First-principles data

According to r²SCAN, V2OF5 (C2) (-2.4% biaxial strain in the (001) plane) has a mean atomic volume of 11.9 Å³ per atom.
According to PET-OMat-S (machine-learned potential), Fe2CuAlC (P4/mmm) has a mean atomic volume of 10.8 Å³ per atom.